Computed values

* MeSH adsorbed on α-quartz SiO2(0001) with 9.7 geminal silanols per nm², intact molecule, surface coverage 0.70 nm^-2: r²SCAN+rVV10 closest H···S hydrogen-bonding contact, surface O-H as donor 2.14 Å, largest change in d(S–H) from the free to the adsorbed molecule 0.004 Å, largest change in d(S–C) from the free to the adsorbed molecule 0.002 Å, largest change in d(C–H) from the free to the adsorbed molecule 0.001 Å